Simulation summary

Q: What does HSE06 give for Lu at the Hf position (Lu_{Hf}) in ferroelectric orthorhombic hafnium dioxide (M_tot = 2 μ_B at q = +1, M_tot = 1 μ_B at q = 0) (remark: the same atoms are lower as another defect)?
A: The ΔQ (+1/0) is 3.27 amu^½ Å and the ΔR_max between charge states +1 and 0 is 0.18 angstrom.